DFT results

When the (112̄0) prismatic stacking fault in Ge (P6₃/mmc) (R = 1/2[11̄01]) is calculated with HSE06 on r2SCAN geometries (remark: not checked against measurements; the cell has little or no gap), the fault energy per unit area is 489 mJ/m². When the inversion domain boundary of the type IDB* on (10-10) in CdSe (P63mc) (after sliding sideways from the ideal structure) is calculated with HSE06 on r2SCAN geometries (remark: not checked against measurements), the fault energy per unit area is 86.5 mJ/m². When the coherent twin boundary on (112) in V (Im-3m) (after sliding sideways from the ideal structure, under 2% compressive biaxial strain in the plane) is calculated with LDA on r2SCAN geometries (remark: not checked against measurements), the fault energy per unit area is 288 mJ/m². When the CTB on (111) in Cu (Fm3̄m) (εzz = −3% (z ∥ plane normal), enthalpy at the corresponding fixed σzz) is calculated with DFT-r2SCAN (remark: not checked against measurements), the fault energy per unit area is 30.6 mJ/m². We ran HSE06 on r2SCAN geometries on the (4,1) stacking fault on (0001) in C1 Si1 (P6₃mc) (4H polytype, Zhdanov notation read towards the Si face) (remark: not checked against measurements) and found that its fault energy per unit area is 17.6 mJ/m². We ran HSE06 on r2SCAN geometries on the intrinsic stacking fault (ISF) on (111) in S1 Zn1 (F4̄3m) (n-type, carrier concentration 2×10²⁰ cm⁻³) (remark: not checked against measurements) and found that its fault energy per unit area is 7.5 mJ/m². We ran LDA on r2SCAN geometries on the (0001) intrinsic stacking fault with ...ABABCBCB... stacking in Cd1 S1 (P6₃mc) (3% tensile strain normal to the plane, including the work done against the constant normal stress) (remark: not checked against measurements) and found that its fault energy per unit area is 1.7 mJ/m². When the I3 (T2) stacking fault on (0001) in Re (P63/mmc) is calculated with DFT-r2SCAN (remark: not checked against measurements), the fault energy per unit area is 30.7 mJ/m² and the unrelaxed fault energy is 37.0 mJ/m². We ran HSE06 on r2SCAN geometries on the cation-centered coherent twin boundary (CTB) on (111) in Pb1 Se1 (Fm3̄m) (remark: not checked against measurements) and found that its fault energy per unit area is 200 mJ/m². We ran PBEsol on r2SCAN geometries on the CTB on (111) in Si (Fd3̄m) (remark: not checked against measurements) and found that its fault energy per unit area is 6.8 mJ/m². When the anion-plane coherent twin interface on (111) in C1 Nb1 (Fm3̄m) is calculated with DFT-r2SCAN (remark: not checked against measurements), the fault energy per unit area is 648 mJ/m². When the I1 stacking fault on (0001) in Ru (P63/mmc) (under 3% tensile strain along the plane's normal, counting the work against that constant stress) is calculated with DFT-r2SCAN (remark: not checked against measurements), the fault energy per unit area is 282 mJ/m². We ran LDA on r2SCAN geometries on the I2 stacking fault on (0001) in AlN (P63mc) (with 10×10²⁰ free holes per cm³) (remark: not checked against measurements) and found that its fault energy per unit area is 198 mJ/m². We ran HSE06 on r2SCAN geometries on the (112̄0) prismatic stacking fault in Ga1 P1 (P6₃mc) (R = 1/2[11̄01]) (remark: not checked against measurements) and found that its fault energy per unit area is 523 mJ/m². When the intrinsic stacking fault on (111) in a random fcc Cu0.917Ni0.083 alloy (without segregation) is calculated with RPBE on r2SCAN geometries (remark: the same calculation in r2SCAN missed its lab check), the fault energy is 52.7 mJ/m². When the superlattice extrinsic SF lying in the (111) plane of Ga1 Ni3 (Pm3̄m) (1/3[1̄1̄2] shear on each of two adjacent planes) is calculated with PBEsol on r2SCAN geometries (remark: the same calculation in r2SCAN missed its lab check), the fault energy per unit area is 99.5 mJ/m². When the I1 stacking fault on (0001) in Ti (P63/mmc) (under 3% compressive strain along the plane's normal, counting the work against that constant stress) is calculated with LDA on r2SCAN geometries (remark: not checked against measurements), the fault energy per unit area is 213 mJ/m². We ran PBEsol on r2SCAN geometries on the intrinsic stacking fault (ISF) on (111) in C (Fd3̄m) (2×10²⁰ h⁺/cm³ in the valence band) (remark: not checked against measurements) and found that its fault energy per unit area is 247 mJ/m². We ran PBEsol on r2SCAN geometries on the CTB on (112) in Ta (Im3̄m) (offset in-plane from the ideal structure, fixed normal stress giving 3% elongation along the normal, incl. work against it) (remark: not checked against measurements) and found that its fault energy per unit area is 238 mJ/m². We ran RPBE on r2SCAN geometries on the CTB on (111) in Au (Fm3̄m) (remark: not checked against measurements) and found that its fault energy per unit area is 12.3 mJ/m². When an intrinsic-type stacking fault lying on (111) in substitutionally disordered ZB-ZnSe₀.₇₅S₀.₂₅ (solute atoms not allowed to segregate) is calculated with DFT-r2SCAN (remark: this method missed its lab check), the fault energy is 16.8 mJ/m². When the (110) APB in Te1 Zn1 (F4̄3m) (laterally shifted from the ideal geometry, p = 2×10²⁰ cm⁻³) is calculated with PBEsol on r2SCAN geometries (remark: not checked against measurements), the fault energy per unit area is 1039 mJ/m². When the (110) APB in As1 Ga1 (F4̄3m) (laterally shifted from the ideal geometry, 3% out-of-plane compression, constant-stress work term included) is calculated with DFT-r2SCAN (remark: not checked against measurements), the fault energy per unit area is 508 mJ/m². When the (0001) intrinsic stacking fault with ...ABABCBCB... stacking in In1 N1 (P6₃mc) (10×10²⁰ h⁺/cm³ in the valence band) is calculated with PBEsol on r2SCAN geometries (remark: not checked against measurements), the fault energy per unit area is 33.5 mJ/m². We ran LDA on r2SCAN geometries on the (110) APB in Al1 Co1 (Pm3̄m) (R = 1/2[11̄1], after in-plane translation from the ideal configuration, in-plane biaxial strain ε = +2%) (remark: the same calculation in r2SCAN missed its lab check) and found that its fault energy per unit area is 1130 mJ/m². We ran PBEsol on r2SCAN geometries on the I1 stacking fault on (0001) in BeO (P63mc) (under 2% tensile biaxial strain in the plane) (remark: not checked against measurements) and found that its fault energy per unit area is 46.2 mJ/m². We ran LDA on r2SCAN geometries on the hexagonal stacking inclusion, four layers thick, on (111) in As1 In1 (F4̄3m) (for the two interfaces together) (remark: not checked against measurements) and found that its fault energy per unit area is 70.9 mJ/m². We ran HSE06 on r2SCAN geometries on the CTB on (111) in In1 P1 (F4̄3m) (rotational twin, 2% biaxial compressive strain in-plane) (remark: not checked against measurements) and found that its fault energy per unit area is 4.9 mJ/m². When the (111) planar fault of intrinsic type in a random face-centered cubic Al₀.₆₆₇Zn₀.₃₃₃ alloy (solute atoms not allowed to segregate) is calculated with DFT-r2SCAN (remark: this method missed its lab check), the fault energy is 185 mJ/m². When the hexagonal stacking inclusion, four layers thick, on (111) in Pd (Fm3̄m) (for the two interfaces together) is calculated with DFT-r2SCAN (remark: not checked against measurements), the fault energy per unit area is 338 mJ/m² and the unrelaxed fault energy is 354 mJ/m². We ran DFT-r2SCAN on the inclusion of four cubically stacked layers on (0001) in ZnO (P63mc) (both faces together) (remark: not checked against measurements) and found that its fault energy per unit area is 137 mJ/m² and its unrelaxed fault energy is 138 mJ/m². When an intrinsic-type stacking fault lying on (111) in substitutionally disordered ZB-Ga₀.₂₅In₀.₇₅As (solute atoms not allowed to segregate) is calculated with PBEsol on r2SCAN geometries (remark: the same calculation in r2SCAN missed its lab check), the fault energy is 32.8 mJ/m².